DFT results

Hf3Ta2Ge3C (space group P63/mcm, hexagonal) by r2SCAN meta-GGA => G-modulus 124 GPa, elastic modulus 304 GPa
Ba3VO5 (space group I4/mcm, tetragonal) by r2SCAN+U => G-modulus 35 GPa, elastic modulus 92 GPa